Crystal; Symmetry; Method; Remark; Result; experiment
CaRuO₃; Cmcm; r2SCAN meta-GGA; -; "critical temperature for antiferromagnetic order 133 K; mean-field ordering temperature 316 K; Weiss constant θ -287 K; magnon energy bandwidth 94 meV; maximum magnon velocity 36 km/s"; "Néel temperature = 270 K (post-perovskite); CaRuO3 (perovskite, Pnma): Curie-Weiss temperature = -138 K"
Sr₃FeTa₂O₉; C2/m; r2SCAN+U; -; critical temperature for antiferromagnetic order 0.51 K; -
SrMnGe; P4/nmm; r2SCAN meta-GGA; -; "critical temperature for antiferromagnetic order 277 K; mean-field ordering temperature 731 K; magnon energy bandwidth 84 meV; maximum magnon velocity 24 km/s; lowest magnon propagation speed 13 km/s"; -
Ag2PtF8; C2/m; r2SCAN meta-GGA; -; critical temperature for antiferromagnetic order 22 K; -
Ti₂PdPt; Cmmm; r2SCAN meta-GGA; -; "critical temperature for antiferromagnetic order 143 K; mean-field ordering temperature 308 K; Weiss constant θ 240 K; maximum magnon velocity 11 km/s"; -
MnTe; P2₁/m; r2SCAN meta-GGA; -; "critical temperature for antiferromagnetic order 256 K; maximum magnon velocity 24 km/s; lowest magnon propagation speed 4.7 km/s"; MnTe (phase not stated): Néel temperature = 307 K (hexagonal layered magnetic-ion lattice)
MgTiCo₂; P4/mmm; r2SCAN meta-GGA; -; "critical temperature for antiferromagnetic order 303 K; mean-field ordering temperature 376 K; Weiss constant θ 3.8 K; magnon energy bandwidth 391 meV; maximum magnon velocity 100 km/s; lowest magnon propagation speed 59 km/s"; -
V₄GaSnN₂; P-6m2; r2SCAN meta-GGA; -; critical temperature for antiferromagnetic order 411 K; -
La₂FeSi₂; C2/m; r2SCAN meta-GGA; -; "critical temperature for antiferromagnetic order 237 K; mean-field ordering temperature 403 K; Weiss constant θ -656 K; lowest magnon propagation speed 38 km/s"; -
Sr3Ca5Mn8O24; P4/mmm; r2SCAN meta-GGA; -; "critical temperature for antiferromagnetic order 116 K; mean-field ordering temperature 186 K; Weiss constant θ -284 K; magnon energy bandwidth 35 meV; maximum magnon velocity 11 km/s"; -
BaCr₂P₂; I4/mmm; r2SCAN meta-GGA; With all its spins parallel, the crystal lies 129 meV per spin above this order in r2SCAN, which is far more than in the model. So its spins don't follow the model, and none of these values can be relied on; "critical temperature for antiferromagnetic order 548 K; mean-field ordering temperature 958 K; Weiss constant θ 776 K; magnon energy bandwidth 458 meV; maximum magnon velocity 19 km/s"; -
AgIrBr₂F₄; P-1; r2SCAN meta-GGA; -; "critical temperature for antiferromagnetic order 46 K; mean-field ordering temperature 59 K; magnon energy bandwidth 27 meV"; -
Sc3Zr3MnBi2; P-62m; r2SCAN meta-GGA; -; "critical temperature for antiferromagnetic order 103 K; mean-field ordering temperature 371 K; Weiss constant θ 326 K; magnon energy bandwidth 176 meV"; -
Co2FeS4; Fd-3m; r2SCAN meta-GGA; -; "critical temperature for antiferromagnetic order 178 K; mean-field ordering temperature 254 K; Weiss constant θ -290 K; magnon energy bandwidth 38 meV; maximum magnon velocity 24 km/s; lowest magnon propagation speed 8.6 km/s"; -
Ti₄Pd₅Zn; P4/mmm; r2SCAN meta-GGA; -; "critical temperature for antiferromagnetic order 120 K; Weiss constant θ 237 K"; -
Sc₄FeIr₃; I4/mmm; r2SCAN meta-GGA; -; "critical temperature for antiferromagnetic order 241 K; mean-field ordering temperature 296 K; Weiss constant θ 289 K; magnon energy bandwidth 170 meV"; -